Computed values

compound  symmetry  system  functional  mean outward NN displacement Δr around the defect [Å]  max. displacement of host atoms [Å]
InGa4Al2Sb7  P1  Al_Sb^{×} (site 5 of 7), 28-atom cell  PBE  -0.121  0.158